[DD-RSH-CAM] Si3CO4 [C2/c]: theoretical band gap = 9.3 eV
[r2SCAN meta-GGA] TiTaCN [P63mc]: density = 10.28 g/cm³, energy above competing phases = 38 meV/atom, cohesive energy = 7.54 eV/atom, states at Fermi level = 0.12 per eV per atom